Calculated properties

CdAg3 intermetallic in No. 139 by WC => calculated bandgap 0.00 eV
GeInSb3Te7 in P3m1 by r2SCAN+rVV10 => calculated bandgap 0.00 eV
rutile GeO2 by rSCAN => calculated bandgap 2.46 eV; vs experiment: optical gap = 5.35 eV (rutile, direct-allowed transition)
SnZnO2 (tin zinc oxide) in No. 6, P = 1.5 GPa by r2SCAN+D3(BJ) => calculated bandgap 0.60 eV
chalcopyrite ZnSnP2 in I-42d by LAK => calculated bandgap 1.76 eV; vs experiment: band gap = 1.45 eV (298 K)
ordered In0.6Al0.4P0.4As0.6 in No. 160, at the lattice parameters of In3Ga2P2As3 by LDA => calculated bandgap 0.67 eV
CuCaOS in No. 47, P = 1.5 GPa by PBE => calculated bandgap 0.00 eV
HgPNI2 in Amm2, at 3 GPa by GLLB-SC => calculated bandgap 1.27 eV
AlSbP2I2 in No. 10 by PBEsol => calculated bandgap 0.00 eV
AlNO4 in No. 152, sheared by +3% between the [0001] and [1-100] axes by PBE0@PBE => calculated bandgap 8.59 eV
InGe2SbS5, 2D form by PBE => calculated bandgap 0.86 eV
NbTiS4 (niobium titanium sulfide) in No. 187 by PBE+D3(BJ) => calculated bandgap 0.00 eV